Calculated properties

According to r2SCAN+rVV10, NpO2Br (P21/m) has a largest local spin moment inside an integration sphere of 1.76 μ_B.
At the DFT-r2SCAN level, Ba3AlGe3 (Imm2) shows a per-atom electron population of the occupied Ge(4p) states of 3.5 and an occupied Ge 4p band centre relative to E$_F$ of -2.38 eV.